DFT results

1. CrHfNSe2 [P3]: r2SCAN+rVV10 mass density 7.66 g/cm3, formation energy with respect to competing phases 29 meV/atom, cohesive energy 5.49 eV atom⁻¹, DOS at the Fermi level 0.17 per eV per atom